When the gas-phase reaction Pt(CO)3(CNMe) → Pt(CO)2(CNMe) + CO (CNMe: methyl isocyanide) is calculated with a collision-limit estimate on ωB97M(2)//PBE0-D3(BJ) (remark: not checked against measurements), the common logarithm of an upper bound on the high-pressure-limit rate constant in s⁻¹ at 300 °C is 12.9.
When an O atom (bonded to 2 In and 2 Zn at 1.97 to 2.20 Å) in a-InZnO (In:Zn = 1:1) (defect-free, quenched sample 7) is calculated with r2SCAN with semicore states (remark: such values missed their lab check; a learned potential made the glass), the C_Q(¹⁷O) is -2.10 MHz.